Simulation summary

(101) surface of α-cristobalite SiO2 with a single-silanol density of 4.9 nm⁻², C atom (in C12H34HfN4; bonded to 3 H and N; C-N 1.48 Å; one of 3 alike) of reacted Hf(NEtMe)4 (turned into C12H34HfN4 (with H2 from the slab, on O)), coverage 0.61 per nm² by PBEsol ΔSCF on r²SCAN+rVV10 geometries (remark: its lab check passed, but had no case like this; other products may be lower) -> binding energy Eb of the carbon 1s level with respect to the vacuum level of the surface without adsorbates (calibrated to one measured line) 291.34 eV
adsorbate-free Ru (0001) facet, C atom (in CH3; bonded to 3 H, and to 3 Ru of the surface) of reacted AlMe2(OiPr) (split into C4H10AlO (on Ru) and CH3 (on Ru)), coverage 0.99 per nm² by r²SCAN ΔSCF on r²SCAN+rVV10 geometries (remark: its lab check passed, but had no case like this; other products may be lower) -> binding energy of the C 1s photoemission line (zero at the Fermi level, calibrated using one measured line) 284.15 eV